DFT results

Compound, Symmetry, Case, Theory, Remark, Result
C, "Fd-3m, no. 227", "substitutional Au atom (Au_C), charge -2, spin 1/2, about Cs symmetry, nucleus: Au with 7 C at 1.91 to 2.53 Å, part of the defect, 1.92 Å from the atom with the most spin", hybrid DFT (HSE06), "transition-metal guests' couplings missed their lab check; the orbital term is left out, and may be large", isotropic ¹⁹⁷Au hyperfine coupling a -49.3 MHz; axial ¹⁹⁷Au hyperfine coupling b (A∥ = a + 2b) 38.3 MHz
amorphous InGaO_x (In/Ga = 1/2), -, "O atom (bonded to 3 Ga; 2.94 Å from the defect) at an O vacancy (charge +2; the missing O was bonded to 3 Ga; nearest metals Ga at 2.2 Å, Ga at 2.6 Å, Ga at 2.6 Å, Ga at 3.1 Å and Ga at 3.2 Å)", LAK on r2SCAN geometries, such values missed their lab check; a learned potential made the glass; includes a lasting rearrangement of the glass, quadrupole coupling C_Q of ¹⁷O 4.98 MHz
AlH(CH3)2 adsorbed on η2-CuAl(001) terminated by Al and Cu (axes b < c < a), -, -, r2SCAN+rVV10//rev-vdW-DF2, the same calculation in rev-vdW-DF2 missed its lab check on binding energies, harmonic free energy of adsorption at 10 Pa (200 °C) -0.63 eV; harmonic free energy of adsorption at 10 Pa (300 °C) -0.35 eV; harmonic free energy of adsorption at 10 Pa (400 °C) -0.08 eV
4H-SiC, -, "Si monovacancy complexed with S on the C site (V_Si–S_C), 4H polytype, charge -1, spin 1/2, on the hexagonal site of C and the quasi-cubic site of Si, about C1 symmetry, nucleus: C with 3 Si at 1.79 Å, 3.41 Å from the atom with the most spin", hybrid DFT (HSE06), -, principal ¹³C hyperfine value (smallest in size) 4.35 MHz; principal ¹³C hyperfine value (middle in size) 4.40 MHz; principal ¹³C hyperfine value (largest in size) 14.5 MHz; core-polarization part of the isotropic ¹³C hyperfine coupling -3.44 MHz
gaseous GeMe3(dmp)⁺, -, "doublet, rearranged, cation of: (3-dimethylaminopropyl)trimethylgermane", ωB97X-D3(BJ), -, Hirshfeld charge on the Ge atom 0.48 e; Hirshfeld spin population on the Ge atom 0.00
Nb, "Im-3m, no. 229", Cd solute, optB86b-vdW on r2SCAN geometries, the same calculation in r2SCAN missed its lab check on differences between solutes, "equilibrium activation energy of diffusion by vacancies, from its most stable site 3.25 eV"
x = 1.75 composition of a-SiOₓ modeled by Si40O70, -, "reaction Si-Si + NH3 → Si-NH2 + H-Si of one molecule with one Si-Si bond, at one 2.3 Å bond picked for a low product, with the attacked Si bonded to 3 O and 1 Si, and the leaving Si to 3 O and 1 Si at angles of 110°, 110° and 111° to the bond, in the product", r2SCAN+rVV10, the glass is a bond-switching model, distance from the attacked Si to the leaving Si 3.49 Å; distance from the attacked Si to the molecule's N 1.67 Å; distance from the molecule's N to the transferred H 4.06 Å; distance from the leaving Si to the transferred H 1.43 Å
SiH2I2(a) → SiH2I(a) + I(a) on Si-terminated Mo3Si(110) predosed to a coverage of 17.0 O atoms/nm², -, 1.35 nm² cell, harmonic transition-state theory on RPBE//rev-vdW-DF2, "the layer has a lower arrangement that the search missed; the surface itself rearranges; counts from the reactant's rearranged layer; the top may be too high, as its layer is in a higher form than the reactant's; the search may have missed a lower arrangement of the layer; may include a further rebuilding of the surface; any barrier to entering the layer is left out; only an estimate, as no saddle converged", "log10 of the reaction probability per collision from the gas (300 °C, if the layer doesn't block it) -14.2"
GaN, -, "Cd on the Ga site complexed with As on the N site (Cd_Ga–As_N), charge +1", DFT (r2SCAN), "such values missed their lab check, which had only other elements", initial-state Ga 2p binding-energy shift from the perfect crystal (mean over 3 atoms 2.9 Å from the defect's centre) 0.76 eV; initial-state Ga 2p binding-energy shift from the perfect crystal (mean over 3 atoms 3.9 Å from the defect's centre) 0.40 eV; initial-state Ga 2p binding-energy shift from the perfect crystal (one atom 4.4 Å from the defect's centre) 0.56 eV
2H-MoSe2, -, "Cr interstitial (Cr_i), in the growth that favours it most, with chemical potentials relative to the elements of -0.43 eV for Cr", r2SCAN+rVV10 with HSE06 band edges, a lower state may be missing; not checked against measurements, formation energy with Fermi level at valence band top (charge +2) 1.04 eV; formation energy with Fermi level at valence band top (charge +1) 1.22 eV; formation energy with Fermi level in mid gap 1.91 eV
"Al(C2H5)3_ad → Al(C2H5)2_ad + C2H5_ad on Cl-precovered Al3Ta(110) (Al-term., 7.2 Cl_ad/nm²)", -, 1.4 nm² cell, harmonic transition-state theory on optB88-vdW//rev-vdW-DF2, "the same calculation in rev-vdW-DF2 missed its lab check on clean surfaces' barriers; the barrier may be far too high, as the path may not begin at the reactant's lowest pose; the surface itself rearranges; counts from the reactant's rearranged layer; the top may be too high, as its layer is in a higher form than the reactant's; may include a further rebuilding of the surface; any barrier to entering the layer is left out; may be too fast, as any rise to the separated fragments isn't counted", "log10 of the reaction probability per collision from the gas (300 °C, if the layer doesn't block it) -3.7"
dissociation of adsorbed N2H4 into 2 adsorbed NH2 on Mo(110) with 7.1 preadsorbed CO per nm², -, 1.12 nm² cell, rev-vdW-DF2, this method missed its lab check on clean surfaces' barriers; any barrier to entering the layer is left out, energy of the transition state relative to the gas-phase reactant -1.63 eV
CdTe, -, "Te monovacancy complexed with a Te monovacancy (V_Te–V_Te), in its lowest form at each charge", hybrid DFT (HSE06), the pair may not be bound; not checked against measurements, transition level above the valence band top at a hydrostatic volume change of -1.5% (+4/+2) 0.278 eV; transition level above the valence band top at a hydrostatic volume change of +1.5% (+4/+2) 0.498 eV; transition level above the valence band top at -2% biaxial strain in the (001) plane in the most favourable orientation (+4/+2) 0.236 eV; transition level above the valence band top at +2% biaxial strain in the (001) plane in the most favourable orientation (+4/+2) 0.409 eV; transition level above the valence band top at -1% strain under uniaxial stress along [110] in the most favourable orientation (+4/+2) 0.326 eV; transition level above the valence band top at +1% strain under uniaxial stress along [110] in the most favourable orientation (+4/+2) 0.387 eV
"bare tetragonal SrTiO3(001), TiO2-ended", -, "ordered monolayer of the carboxylic acid C11H5F17O2 (R-COOH → RCOO* + H*, R = 1H,1H,2H,2H-perfluorodecyl, H* on a surface anion)", rev-vdW-DF2, this kind of calculation missed its lab check, "packing density with the lowest energy per molecule (out of 1.65, 2.2 and 3.3) 1.65 molecules/nm²"
(0001)-oriented α-Al2O3 with its surface hydroxylated to 15.3 bridging OH per nm², -, "N atom (bonded to 3 C and Al) of intact adsorbed AlH3(NMe3), coverage 0.73 per nm²", PBEsol ΔSCF on r2SCAN+rVV10 geometries, not checked against measurements, core-level N 1s binding-energy shift (relative to N bonded to 3 C and Al in gaseous AlH3(NMe3)) -1.64 eV
monoclinic HfO2, -, "S on the O site complexed with Ba on the Hf site (S_O–Ba_Hf), charge +2, at a 3-fold site of O, C1 symmetry", RPBE at r2SCAN's lattice, -, mean distance from S to 2 O neighbours (for the defect's S) 1.670 Å
monoclinic Ga2O3, -, "Si on the Ga site complexed with C on the O site (Si_Ga–C_O), charge 0, at a 3-fold site of O and a 4-fold site of Ga, C1 symmetry, local vibrational mode: the highest of 4, shared by the defect's C and Si", DFT (r2SCAN), "its lab check passed, but had no case like this", isotope shift of the harmonic wavenumber (³⁰Si in place of ²⁸Si at the defect's Si) -7.0 cm-1; isotope shift of the harmonic wavenumber (¹³C in place of ¹²C at the defect's C) -29.0 cm-1
alpha-cristobalite SiO2 (101) surface carrying 4.9 × 10¹⁴ single silanols/cm², -, "band of the Si-O stretch of OH bonded to Ga and Si (one mode per cell) at the reacting site after the step O-SiMe3* + GaMe3 → O-GaMe2* + SiMe4 (earlier: SiMe3(NMe2) binds at O-H and loses NMe2 as HNMe2), 1.6 nm² cell", r2SCAN+rVV10, the product may have lower forms, mean length of the stretching bonds 1.662 Å; Cartesian force constant between the bond's two atoms (along the bond) 20.6 eV/Å²
C2H5 adsorbed on Rh(111) precovered with 1.9 (MeCp) per nm², -, 1.57 nm² cell, r2SCAN+rVV10//rev-vdW-DF2, the same calculation in rev-vdW-DF2 missed its lab check on clean surfaces; the slab's lower magnetic state isn't used, formation energy (against CH4(g) and H2(g)) 1.04 eV
acid dissociation [Co(C6H6O7)(H2O)3]⁺ ⇌ [Co(C6H5O7)(H2O)3] + H⁺ in water, -, "ligand, in any protonation state: citrate", PBE0-D3(BJ)/SMD//B3LYP-D4 with no outer waters and a literature proton hydration energy, the same calculation in ωB97M-V/SMD missed its lab check; the method's mean absolute error on like measurements is 4.1 log units; a species may have a lower form, pKa at 25 °C -3.3
"amorphous mixed oxide of indium, gallium and zinc in the atomic proportions 1:3:2", -, "O atom (neighbours Ga at 1.90 Å (which has 4 O), Zn at 2.10 Å (4 O), In at 2.22 Å (5 O), In at 2.26 Å (6 O); 2.76 Å from the defect) at an O vacancy (charge +2; the missing O was bonded to 2 In, 1 Ga and 1 Zn; nearest metals Zn at 2.2 Å, In at 2.3 Å, In at 2.3 Å, Ga at 2.9 Å and Ga at 3.2 Å)", HSE06 on r2SCAN geometries, such values missed their lab check; a learned potential made the glass, quadrupole coupling C_Q of ¹⁷O 3.84 MHz; field-gradient asymmetry η 0.54
transition state in the aqueous cleavage of the Zr-O bond of Zr(OSiH3)2(OH)-OSiH3 (a cluster model of a silicate of Zr) by OH⁻, -, "3 further explicit waters, etchant at 1 mol/L, hydrolysis; at this point: Zr-O breaks", ωB97M-V/SMD//B3LYP-D4, the vibrations don't confirm a saddle, Zr-O Wiberg bond order (bond to the leaving group) 0.03; intrinsic atomic orbital charge on the central Zr 1.74 e; intrinsic atomic orbital charge on the leaving O -0.89 e
"Si3H8_ad → SiH3SiH2_ad + SiH3_ad on I-precovered NbSi2(10-12) (Si-term., 5.2 I_ad/nm²)", -, 1.53 nm² cell, harmonic transition-state theory on RPBE//rev-vdW-DF2, "an adsorbed state may be short-lived; DFT didn't follow the whole path; the reactant is unbound in this method, so this means little", log10 of the forward rate constant in s⁻¹ (200 °C) -2.1; log10 of the forward rate constant in s⁻¹ (300 °C) 0.3; log10 of the forward rate constant in s⁻¹ (400 °C) 2.0
an extra Y atom in amorphous Ru80P20, -, "relaxed from the largest voids, mean over sites", RPBE on r2SCAN geometries, not checked against measurements; a learned potential made the glass, solution energy (against bulk Y) -0.41 eV